Simulation summary

ScBi₆Y₁₇O₃₆ (space group No. 1), (001) face | r2SCAN meta-GGA (remark: may be polar) | surface energy: 1.1 J/m²
mu-Ni₇Nb₆, (101̄1) face | r2SCAN meta-GGA | surface energy: 2.6 J/m²
PtHf₁₅C₈N₈ (space group No. 1), (010) face | DFT (PBEsol) | surface energy: 1.9 J/m²
HgIr₂Tb₂ (space group No. 15), (010) face | r2SCAN meta-GGA | surface energy: 1.3 J/m²
Zn₄Li₁₀O₉ (space group No. 137), (301) face | r2SCAN meta-GGA | surface energy: 0.9 J/m²
CaSr₂O₃ (space group No. 164), (112̄2) face | r2SCAN meta-GGA | surface energy: 1.3 J/m²
Tb2Zn2Ga3 (space group Cmcm), (170) surface | r2SCAN meta-GGA | surface energy: 1.2 J/m²
BeZn₃Te₄ (space group No. 121), (102) face | r²SCAN+rVV10 | surface energy: 0.5 J/m²